Computed values

| Crystal | System | Functional | Remark | Quadrupole coupling C_Q of ¹⁷O [MHz] |
|---|---|---|---|---|
| InGaZnO4 in a low-density amorphous state at 5.24 g/cm³ | O atom (bonded to 2 Ga and 1 Zn; 3.11 Å from the defect) at an O vacancy holding one H (charge +1; as H on metal; the missing O was bonded to 2 In, 1 Ga and 1 Zn; nearest metals Ga at 1.8 Å, Zn at 2.0 Å, In at 2.5 Å, In at 3.1 Å and In at 3.7 Å) | LAK on r²SCAN geometries | such values missed their lab check; a learned potential made the glass | 4.30 |